First-principles data

We ran r2SCAN on W substituting for Ni at the Σ5 (210)[001] symmetric tilt grain boundary in fluorite NiSi2 (most stable site, one solute atom per 1.30 nm²) and found that its distance from the W solute to the nearest Si atom is 2.45 Å, its q_Bader of the W solute is 0.07 e and its V_Vor(W solute) is 14.0 Å³.

We ran rev-vdW-DF2 on the band of the Mo-Cl stretch of Cl bonded to Mo (one mode per cell) at the reacting site after the step MoO2Cl2 → MoO2Cl* + Cl* on clean bixbyite In2O3(111) (cell covering 1.8 square nanometres) (remark: other bonds also changed, which the equation doesn't show; the product may have lower forms) and found that its average length of the stretching bonds is 2.257 Å.

We ran r2SCAN + harmonic transition-state theory on O migration by the interstitial mechanism in NiSi (Pnma) (in the fastest direction, along [010], under 1 bar of O2, as if the solution stayed dilute and no compound formed) (remark: not checked against measurements) and found that its common logarithm of the permeability coefficient in atoms per metre per second at 100 °C is 10.3, its common logarithm of the permeability coefficient in atoms per metre per second at 400 °C is 13.5 and its common logarithm of the permeability coefficient in atoms per metre per second at 800 °C is 15.0.

We ran HSE06 at r2SCAN's lattice on the H_i-As_B associate in c-boron arsenide (charge -1, C3v symmetry, local vibrational mode: the highest of 2, mainly a stretch of As-H) and found that its harmonic frequency calculated in the 64-atom host supercell with one k-point is 1817 cm⁻¹.

When the elementary step H2O* ⟶ OH* + H* on a Ru(0001) surface precovered with 4-isopropyltoluene at 0.6 nm⁻² (1.59 nm² cell, cymene: p-cymene) is calculated with RPBE//rev-vdW-DF2 (remark: the clean surface's cell may differ in width), the coverage-induced shift of the transition-state energy from its clean-surface value, both relative to the gas phase is -0.07 eV.

When the ZrF3-NH2 + H2O reaction (aq, Zr–N cleavage, cluster model of oxidized Zr nitride surface) (extra explicit H2O: 3, medium: pure water, reaction: hydrolysis) is calculated with ωB97M-V/SMD//B3LYP-D4 (remark: this method missed its lab check; includes the metal's uptake of water; the metal may hold too few waters), the electronic complexation energy (reactant complex minus separated reactants) is -199.8 kJ mol⁻¹, the E_el(TS) − ΣE_el(isolated reactants) for Zr–N cleavage is -162.2 kJ mol⁻¹ and the electronic energy of the post-reactive complex measured from the reactants at infinite separation is -203.1 kJ mol⁻¹.

We ran LC-ωPBE-D3(BJ)/SMD//B3LYP-D4 on water attack on Si(SiH3)3-H (a cluster analogue of silicon) with Si–H bond rupture in aqueous media (no additional explicit H2O molecules, 1 mol/L etchant, direct route without an adduct) (remark: this method missed its lab check; the change with temperature is unreliable) and found that its log10 of the per-bond transition state theory rate in s⁻¹ at 80 °C in pure H2O is -16.7 and its log10 of the per-bond transition state theory rate in s⁻¹ at 160 °C in pure H2O is -12.0.

When an ordered monolayer of the thiol C6H6S (R-SH → RS* + ½ H2, R = phenyl) on clean Nb(110) single-crystal surface is calculated with BEEF-vdW on rev-vdW-DF2 geometries (remark: this kind of calculation missed its lab check; at one density or more, a ring has leant over, and binds through its carbons), the optimal packing density among 3.72, 4.34 and 5.21 (lowest energy per molecule) is 4.34 molecules/nm².

We ran CCSD(T)//ωB97X-D3(BJ) on the gas-phase dissociative electron attachment e⁻ + SeH(NEt2) → SeH + NEt2⁻ (remark: not checked against measurements) and found that its thermochemical reaction threshold ΔE(0 K) is 1.30 eV.

When one impact of a neutral 25 eV Br atom on bare monoclinic HfO2(-111) (incident along the normal, aimed at a point 0.1 Å from the highest Hf atom, on a line that passes 1.69 Å from O at the top and 0.10 Å from Hf 0.9 Å below the top, slab at 0 K) is calculated with RPBE molecular dynamics (remark: not checked against measurements; one trajectory, not a mean), the max. Br depth relative to the highest host atom (positive below, negative above) is -0.63 Å and the highest recoil energy among substrate atoms is 16.61 eV.

We ran r2SCAN on polar orthorhombic HfO2 (space group Pca2_1) with 3.12% of the cations replaced by Y and 1.56% of the anions replaced by F (cell and ions relaxed to zero stress, single Hf31YO63F SQS cell) (remark: not checked against measurements) and found that its one third of the trace of the optical dielectric tensor is 4.66.

When the reaction Ir(C2H4)2Cp(g) + 11/8 O2(g) → Ir(s) + 3/4 CpH(g) + 2 C2H4(g) + 5/4 CO2(g) + 1/4 H2O(g) is calculated with ωB97M(2) with measured sublimation enthalpies (remark: the same calculation in ωB97M-V missed its lab check), the change in enthalpy on reaction, ΔH, at 298 K is -5.08 eV.